Simulation summary

Calculations on Cr<sub>3</sub>NiN [P-4m2] with SevenNet-l3i5 (machine-learned potential) (remark: doubtful) yield a G<sub>VRH</sub> of 67.97 GPa, an E<sub>VRH</sub> of 192.3 GPa, an elastic stiffness c11 of 545.1 GPa, an elastic stiffness c12 of 289.5 GPa, an elastic stiffness c44 of 43.27 GPa and a maximum zone-centre vibrational frequency of the computational cell of 633.9 1/cm.